S2 Te1 Zn3 (Cc), N(S) center, at (0.4, 0.26, 0.64), Wyckoff 4a by r2SCAN with HSE06 band edges → (0/−1) charge transition level above the VBM 0.07 eV, (0/−1) charge transition level below the CBM 2.50 eV